First-principles data

Within r²SCAN+D3(BJ), Ta substituting for W (site 3 of 4) in W4S3Te5 in Pm (12.5% Ta) is found to have a density of states N(E) averaged over approximately E_F ± 0.4 eV of 0.293 states/eV per atom.
Within PBEsol, substitutional boron on the carbon site (site 1 of 4) in GeSi2C2Sn in P3m1 (site fraction 1/12) is found to have a density of states N(E) averaged over approximately E_F ± 0.4 eV of 0.101 states/eV per atom.
A neutral tellurium antisite on the platinum site (next to 2 S and 4 Se) in Pt3TeSSe4 in Cm (periodic cell with 27 atoms) was studied in r2SCAN, where its density of states N(E) averaged over approximately E_F ± 0.4 eV equals 0.249 states/eV per atom.
Within PBEsol, AgSe in F-43m is found to have a density of states N(E) averaged over approximately E_F ± 0.4 eV of 0.787 states/eV per atom.
Within LAK, substitutional gold on the lithium site in LiMg2Pt in R-3m (+2% (111) epitaxial strain, dopant fraction 1/8) is found to have a density of states N(E) averaged over approximately E_F ± 0.4 eV of 0.323 states/eV per atom.
A neutral iridium vacancy in WRuIr2O8 in Cmmm (periodic cell with 24 atoms) was studied in PBE, where its density of states N(E) averaged over approximately E_F ± 0.4 eV equals 0.387 states/eV per atom.
Within r2SCAN, a neutral Ti vacancy in ZrTiSi2 in Pmn21 (32-atom cell) is found to have a density of states N(E) averaged over approximately E_F ± 0.4 eV of 0.416 states/eV per atom.
Ti2Ag in I4/mmm (with +2% equibiaxial strain applied parallel to (001)) was studied in PBEsol, where its density of states N(E) averaged over approximately E_F ± 0.4 eV equals 0.708 states/eV per atom.
Within PBE, substitutional boron on the silicon site in Ta2Si in Fm-3m (site fraction 1/8) is found to have a density of states N(E) averaged over approximately E_F ± 0.4 eV of 0.620 states/eV per atom.
A neutral silicon vacancy in TaSi2 in P3112 (periodic cell with 27 atoms) was studied in PBE, where its density of states N(E) averaged over approximately E_F ± 0.4 eV equals 0.308 states/eV per atom.
Mo2GaC MAX phase was studied in PBE, where its density of states N(E) averaged over approximately E_F ± 0.4 eV equals 0.597 states/eV per atom.
Within PBEsol, TaW3Si8 in Fmmm is found to have a density of states N(E) averaged over approximately E_F ± 0.4 eV of 0.231 states/eV per atom.
Substitutional silicon on the aluminum site (next to 3 Ag, 6 Al, 1 Ni and 1 Pt) in PtNiAg2Al6 in Cm (8.33% Si doping) was studied in PBE, where its density of states N(E) averaged over approximately E_F ± 0.4 eV equals 0.232 states/eV per atom.
Within LDA, nickeline (NiAs) is found to have a density of states N(E) averaged over approximately E_F ± 0.4 eV of 0.572 states/eV per atom.
Substitutional molybdenum on the zirconium site (site 2 of 2) in HfZr2TiN4 in P2/m (site fraction 1/8) was studied in PBE, where its density of states N(E) averaged over approximately E_F ± 0.4 eV equals 0.354 states/eV per atom.
Within WC, Ni3S4 in Fd-3m is found to have a density of states N(E) averaged over approximately E_F ± 0.4 eV of 0.603 states/eV per atom.
A neutral Al vacancy (site 1 of 3) in D023 ZrAl3 in I4/mmm (40-atom cell) was studied in r2SCAN, where its density of states N(E) averaged over approximately E_F ± 0.4 eV equals 0.301 states/eV per atom.
A sheet of SnGeTeSe3 was studied in PBE, where its density of states N(E) averaged over approximately E_F ± 0.4 eV equals 0.352 states/eV per atom and its mixing enthalpy ΔH_mix with respect to SnGeSe4 and SnGeTe4 in the same 2D structure equals 3.901 meV per atom.
Within r2SCAN, Ga substituting for Zn in ZnSiAs2 in R3m (25% Ga) is found to have a density of states N(E) averaged over approximately E_F ± 0.4 eV of 0.177 states/eV per atom.
Si2GeC in P-4m2 was studied in revTPSS, where its density of states N(E) averaged over approximately E_F ± 0.4 eV equals 0.201 states/eV per atom.
NaGe5 in P-421m was studied in r2SCAN, where its density of states N(E) averaged over approximately E_F ± 0.4 eV equals 0.179 states/eV per atom.
A neutral N vacancy (site 1 of 3) in HfTi7N4 in Amm2 (24-atom cell) was studied in PBEsol, where its density of states N(E) averaged over approximately E_F ± 0.4 eV equals 0.624 states/eV per atom.
InVO3 in R3c was studied in LDA, where its density of states N(E) averaged over approximately E_F ± 0.4 eV equals 0.518 states/eV per atom, its spin polarization ratio near the Fermi energy equals 94.31 % and its maximum local spin moment equals 1.744 μB.
Substitutional antimony on the tantalum site in TaMoS4 in P-6m2 (14.3% Sb doping) was studied in LDA, where its density of states N(E) averaged over approximately E_F ± 0.4 eV equals 0.227 states/eV per atom.
Within LDA, Ta2W2Mo in I4mm (with +3% equibiaxial strain applied parallel to (001)) is found to have a density of states N(E) averaged over approximately E_F ± 0.4 eV of 0.581 states/eV per atom.
Substitutional gallium on the silicon site (site 6 of 7) in Si7C3Ge4 in Imm2 (14.3% Ga doping) was studied in PBEsol, where its density of states N(E) averaged over approximately E_F ± 0.4 eV equals 0.150 states/eV per atom.
Within AM05, substitutional gallium on the zinc site in PdZnAl4 in I222 (-1.2% (100) epitaxial strain, dopant fraction 1/4) is found to have a density of states N(E) averaged over approximately E_F ± 0.4 eV of 0.338 states/eV per atom.
Substitutional arsenic on the germanium site in SnGe in F-43m (12.5% As doping) was studied in revPBE (remark: doubtful), where its density of states N(E) averaged over approximately E_F ± 0.4 eV equals 0.171 states/eV per atom.
Within PBE, TiNbAl6 in C2/m is found to have a density of states N(E) averaged over approximately E_F ± 0.4 eV of 0.313 states/eV per atom.
Within PBE, substitutional indium on the zinc site (7-fold site) in SrHfZn4Sb4 in P2/m (25% In doping) is found to have a density of states N(E) averaged over approximately E_F ± 0.4 eV of 0.386 states/eV per atom.
Within PBE+D3(BJ), a neutral sulfur vacancy in TaMoS2Te2 in P-6m2 (periodic cell with 24 atoms) (remark: doubtful) is found to have a density of states N(E) averaged over approximately E_F ± 0.4 eV of 0.348 states/eV per atom.
A neutral B interstitial in WMo3N4 in P-6m2 (32-atom cell) was studied in PBEsol, where its density of states N(E) averaged over approximately E_F ± 0.4 eV equals 0.435 states/eV per atom.